{"compound": "Ag₂TeI₆", "system": "point defect Sb_Te in a sheet, sublattice concentration 1/4", "method": "HSE06", "substitution energy [eV]": -0.27}
{"compound": "orthorhombic ZnSiN2", "space_group": "Pna21", "system": "Au substituting for Si, 1 in 8", "method": "PBEsol", "substitution energy [eV]": 9.51}
{"compound": "In2S3", "space_group": "R-3c", "system": "Te substituting for S, 1 in 24", "method": "HSE06", "substitution energy [eV]": 1.07}
{"compound": "LaTaO4", "space_group": "Cmc21", "system": "Cu substituting for Ta, 1 in 4", "method": "mBEEF", "remark": "doubtful: it includes the strain energy of another functional's geometry", "substitution energy [eV]": 12.05}
{"compound": "Ca4Bi6O13", "space_group": "Pm", "system": "Ba substituting for Ca, 1 in 8", "method": "MACE-MPA-0 (machine-learned potential)", "substitution energy [eV]": 0.97}
{"compound": "CuUBa₂O₆", "space_group": "I4/m", "system": "point defect S_O (4-fold site), sublattice concentration 1/18", "method": "PBEsol", "substitution energy [eV]": 2.65}
{"compound": "IrLaSiN", "space_group": "P4/nmm", "system": "point defect Pb_Ir, sublattice concentration 1/8", "method": "PET-MAD-S 1.6 (machine-learned potential)", "substitution energy [eV]": 5.08}
{"compound": "Ti₄BN₂", "space_group": "Cmcm", "system": "point defect C_N, sublattice concentration 1/12", "method": "PBEsol", "substitution energy [eV]": 2.22}
{"compound": "ZrCuScSe₄", "space_group": "Imma", "system": "point defect Ti_Sc, sublattice concentration 1/4", "method": "PBEsol", "substitution energy [eV]": 1.30}
{"compound": "In₄N₃P", "space_group": "Pm", "system": "point defect S_N (site 2 of 3), sublattice concentration 1/12", "method": "r2SCAN+D3(BJ)-ATM", "substitution energy [eV]": -0.93}
{"compound": "La₂BaO₄", "space_group": "Fd3̄m", "system": "point defect Rb_Ba, sublattice concentration 1/4", "method": "r²SCAN", "substitution energy [eV]": 4.75}
{"compound": "InPd₂La₂", "space_group": "P4/mbm", "system": "point defect Pt_Pd, sublattice concentration 1/12", "method": "r2SCAN+SOC", "substitution energy [eV]": -0.63}
{"compound": "silver iron disulfide", "space_group": "I4̄2d", "system": "point defect Cu_Ag, sublattice concentration 1/16", "method": "vdW-DF-cx", "remark": "doubtful: it includes the strain energy of another functional's geometry", "substitution energy [eV]": -0.34}
{"compound": "Ni₂PdCoTe₆", "space_group": "R3", "system": "point defect Mn_Ni (next to 1 Pd and 6 Te), sublattice concentration 1/6", "method": "r²SCAN", "remark": "doubtful: it relaxed to a cell whose proportions differ from the given one's by over 8%", "substitution energy [eV]": -0.35}
{"compound": "lutetium orthoaluminate", "space_group": "Imma", "system": "point defect Pb_Al, sublattice concentration 1/8", "method": "r²SCAN", "substitution energy [eV]": 9.92}
{"compound": "Zn₂NiSr₂P₃", "space_group": "P6₃/mmc", "system": "point defect Cu_Zn, sublattice concentration 1/12", "method": "r²SCAN", "substitution energy [eV]": 0.88}
{"compound": "Nb3N", "space_group": "Pnma", "system": "Ti substituting for Nb (14-fold site), 1 in 24", "method": "r²SCAN", "substitution energy [eV]": -0.32}
{"compound": "WV₈", "space_group": "I4/mmm", "system": "point defect Cr_V (14-fold site), sublattice concentration 1/24", "method": "r²SCAN", "substitution energy [eV]": 0.18}
{"compound": "Al₂Cu₄Ti₃", "space_group": "P3̄m1", "system": "point defect Ga_Al, sublattice concentration 1/8", "method": "PBEsol", "substitution energy [eV]": 0.11}
{"compound": "PtSi₂", "space_group": "Pnnm", "system": "point defect Sn_Pt, sublattice concentration 1/8", "method": "OFR2", "remark": "doubtful: it includes the strain energy of another functional's geometry", "substitution energy [eV]": 2.55}
{"compound": "Ag₄TiSc", "space_group": "P4/mmm", "system": "point defect Pd_Ag (next to 5 Ag, 4 Sc and 1 Ti), sublattice concentration 1/16", "method": "SevenNet-0 (machine-learned potential)", "substitution energy [eV]": -1.13}
{"compound": "Ga₄Zn₃PdSr₂", "space_group": "C222", "system": "point defect Sn_Zn (5-fold site), sublattice concentration 1/9", "method": "PET-OMAD-S (machine-learned potential)", "substitution energy [eV]": -0.06}
{"compound": "TaPt", "space_group": "P4/nmm", "system": "Pd substituting for Pt, 1 in 16", "method": "r2SCAN+rVV10", "substitution energy [eV]": 0.52}
{"compound": "Sn3O4", "space_group": "P21/c", "system": "Fe substituting for Sn (3-fold site), 1 in 12", "method": "TM", "remark": "doubtful: it includes the strain energy of another functional's geometry", "substitution energy [eV]": 2.07}